DFT results

PBEsol+U predicts that monoclinic HgMnBr2 (C2/m) (in the MnHgCl2 lattice) has a net magnetic moment μ of 0.0 μB/atom.
vdW-DF-C09 predicts that rhombohedral GaCoV3Te8 (R3m) (remark: doubtful: the cell's symmetry or starting geometry may have kept it from a lower structure) has a net magnetic moment μ of 0.4 μB/atom.
mTASK gives tetragonal ScRuBi2O6 (P4/mmm) a net magnetic moment μ of 0.1 μB/atom.
PBEsol predicts that hexagonal CuPdCo4 (P-6) has a net magnetic moment μ of 1.2 μB/atom.
PBEsol+U predicts that triclinic copper(II) metavanadate (P-1) has a net magnetic moment μ of 0.1 μB/atom.
PBEsol predicts that tetragonal Pt7Mn (I4/mmm) (in the TiPt7 lattice) has a net magnetic moment μ of 0.6 μB/atom.
r²SCAN gives VWFe4 (F-43m) a net magnetic moment μ of 1.6 μB/atom.
r²SCAN gives trigonal FeRuSrO6 (P-31c) a net magnetic moment μ of 0.7 μB/atom.